Computed values

formula & functional & remark & result \\
\hline
amorphous As5Se51S44 & r2SCAN+rVV10 & a learned potential made the glass; this method failed its lab check; its conductivities tend to be low & Allen-Feldman thermal conductivity (600 K) 0.132 W/(m K) \\
non-crystalline Sn$_{0.52}$Ga$_{0.24}$Zn$_{0.24}$O$_{1.64}$ & r2SCAN+rVV10 & a learned potential made the glass; this method failed its lab check; its conductivities tend to be low & Allen-Feldman thermal conductivity (600 K) 0.928 W/(m K) \\
amorphous W59Cu41 & DFT (r2SCAN) & a learned potential made the glass & density 15.4 g/cm³ \\
amorphous As15Se51Te34 & r2SCAN+rVV10 & a learned potential made the glass; this method failed its lab check; its conductivities tend to be low & Allen-Feldman thermal conductivity (600 K) 0.140 W/(m K) \\
non-crystalline As$_{10}$Ge$_{24}$Sb$_{8}$Te$_{58}$ & r2SCAN+rVV10 & a learned potential made the glass & harmonic heat capacity (500 K) 0.227 J/(g K); harmonic heat capacity (600 K) 0.228 J/(g K) \\
non-crystalline Zr$_{0.65}$Ti$_{0.22}$Ta$_{0.13}$O$_{2.065}$ & r2SCAN+rVV10 & a learned potential made the glass & density 5.60 g/cm³ \\
non-crystalline Si$_{0.41}$Al$_{0.31}$Sr$_{0.19}$Y$_{0.09}$O$_{1.61}$ & DFT (r2SCAN) & a learned potential made the glass & formation energy -3.168 eV/atom \\
non-crystalline Ge$_{22}$Sb$_{18}$Se$_{15}$Te$_{45}$ & r2SCAN with HSE06's shift & a learned potential made the glass & refractive index at 1550 nm 4.268 \\